First-principles data

When Ti3Cu4Al2 (P-3m1) is calculated with HSE06 hybrid DFT, the magnetic moment is 0.21 μB per atom.
When a niobium-for-silicon substitution in TaSi2 (tantalum disilicide) (P3112) (on 1 of 18 sublattice sites) is calculated with HSE06 hybrid DFT, the density of states within about 0.4 eV of the Fermi level is 0.267 states/eV per atom.
When CuCd2GaTe2S2 (C2) is calculated with r2SCAN meta-GGA, the formation energy is -0.56 eV per atom.
When Al3 Cd9 Mn2 (C2) is calculated with PET-OMat-S (machine-learned potential), the bulk modulus is 68 GPa.
We ran HSE06 hybrid DFT on a (100) film of Ru3CoAl4 (about 8 Å thick ({110} on the underlying cubic axes), with Cu for the outermost Al) (remark: doubtful) and found that its work function is 4.48 eV.
When a lead-for-indium substitution in ordered CdIn1.5Al0.5O4 (R-3m) (on 1 of 6 sublattice sites) is calculated with HSE06 hybrid DFT, the calculated widest gap near the Fermi level is 1.799 eV and the calculated gap between filled and empty levels is 0.000 eV.
We ran r2SCAN meta-GGA on the (010) surface of GaAlSSe2 (Cc) (23.0 Å film) and found that its electron affinity is 3.72 eV.
We ran r2SCAN meta-GGA on S2 Se2 V3 (Cm) and found that its density of states within about 0.4 eV of the Fermi level is 0.414 states/eV per atom, its spin polarisation near the Fermi level is 36.10 %, its largest spin moment on one atom is 2.036 μB and its energy of mixing from V3Se4 and V3S4 in the C2/m structure is 10.85 meV/atom.
We ran r2SCAN+SOC on a lead-for-aluminum substitution (site 1 of 3) in Al4 Au3 Ca2 Mg1 (C222) (on 1 of 12 sublattice sites) and found that its substitution energy is 1.29 eV.
When the Co1 Ir1 Si1 Ti1 (110) surface (F-43m) (4.2 Å thin film) is calculated with SevenNet-0 (machine-learned potential) (remark: not the ground state), the surface energy is 1.18 J/m².
When Br5 Ni1 Rb2 (I4mm) is calculated with DFT (PBEsol), the bulk modulus is 13 GPa.
When Sn3O4 (tritin tetroxide) (P21/c) is calculated with rev-vdW-DF2, the electron effective mass is 0.58 electron masses.
When an iron-for-silicon substitution in Hf5 Si3 (P63/mcm) (on 1 of 12 sublattice sites) is calculated with DFT (PBEsol), the substitution energy is 2.32 eV.
We ran r2SCAN+rVV10 on a neutral sulfur self-interstitial in Mo3 S3 Te5 V1 (P1) (simulation box of 24 atoms) (remark: doubtful: the cells may differ in a second way, such as a distortion that only some of them made, so their differences needn't come from the stated change) and found that its largest shift of a host atom is 1.827 Å.
When the ordered Hf0.5Zr0.5AsS (100) surface (Imm2) (3.6 Å thin film) is calculated with r2SCAN+SOC (remark: doubtful: it includes the strain energy of another functional's geometry), the surface energy is 1.00 J/m².
We ran r2SCAN+rVV10 on the Co1 Ir2 Sc3 (010) surface (Cmmm) (13.4 Å thin film) (remark: doubtful: it includes the strain energy of another functional's geometry) and found that its surface energy is 2.27 J/m².